Computed values

## BaMg5In7 (space group Imm2, #44)
DFT-r2SCAN results
⟨q_Bader⟩(Ba): 1.15 e
⟨q_Bader⟩(Mg): 1.36 e
⟨q_Bader⟩(In): -1.14 e

## Cs2LiCeF6 (space group Fm-3m, #225)
r2SCAN+U results
nearest-neighbour Li–F distance: 2.16 Å
nearest-neighbour Ce–F distance: 2.30 Å
nearest-neighbour Cs–F distance: 3.16 Å

## KCuMnCl6 (space group C2)
r2SCAN+U+rVV10 results
E_f: -1.29 eV atom⁻¹

## CaPuO2Br (space group P21/m, #11)
DFT-r2SCAN results
net magnetization: 0.00 Bohr magnetons per atom

## Ba3PtIn3 (space group C2/m, #12)
DFT-r2SCAN results
E_f: -0.65 eV atom⁻¹

## RbCu(SeO4)2 (space group C2/m, #12)
DFT-r2SCAN results
electron effective mass m*: 3.70 m_e

## PbY2CoO6 (space group P21/c, #14)
r2SCAN+U results
Pb 6s electron count per atom (filled states): 0.9
normalized first moment of the occupied Pb 6s projected density of states about the VBM: -7.83 eV
Pb 6p electron count per atom (filled states): 0.9
normalized first moment of the occupied Pb 6p projected density of states about the VBM: -4.21 eV
Y 4d electron count per atom (filled states): 1.2
normalized first moment of the occupied Y 4d projected density of states about the VBM: -3.30 eV

## Fr2CoF6 (space group Fm-3m)
r2SCAN+U results
nearest-neighbour Co–F distance: 1.79 Å
nearest-neighbour Fr–F distance: 3.26 Å

## La3CoPt (space group P21/c, #14)
DFT-r2SCAN results
N(E_F): 0.75 per eV per atom

## Zr2OsSi2 (space group P4/mbm)
DFT-r2SCAN results
mean Bader atomic volume of zirconium: 13.9 Å³
mean Bader atomic volume of osmium: 23.3 Å³
mean Bader atomic volume of silicon: 16.1 Å³

## BaCuS3 (space group P21, #4)
r2SCAN+rVV10 results
magnitude of C_Q(Cu): 24.4 MHz
highest NQR transition frequency for Cu: 12.2 MHz

## NpVF6 (space group Fm-3m, #225)
r2SCAN+U results
local magnetic moment on Np: 2.72 μB
local magnetic moment on V: 2.16 μB